{"compound": "hydroxylated wurtzite ZnO(0001) (5.6 bridging OH/nm²)", "system": "surface Zn atom (bonded to 4 O; 1.4 Å below the adsorbate-free surface's top heavy atom; one of 3 alike) beside intact adsorbed SiMe2(NMe2)2, surface coverage 0.92 nm⁻²", "method": "r2SCAN ΔSCF on r2SCAN+rVV10 geometries", "remark": "its lab check passed, but had no case like this; the slab has an unscreened polarization field; the slab's own field lowers the top's lines by roughly 0.2 eV against the substrate's; a bond of the surface opens", "XPS chemical shift of Zn 2p3/2 from the substrate component [eV]": 0.22, "initial-state contribution to the substrate-referenced zinc 2p3/2 binding-energy shift [eV]": 0.06}
{"compound": "bare zinc-blende ZnS(110)", "system": "surface Zn atom (bonded to 3 S, and to O of the adsorbate; 0.3 Å below the adsorbate-free surface's top heavy atom) beside intact adsorbed EtOH, coverage 0.82 per nm²", "method": "PBEsol ΔSCF on r2SCAN+rVV10 geometries", "remark": "its lab check passed, but had no case like this", "XPS chemical shift of Zn 2p3/2 from the substrate component [eV]": -0.18}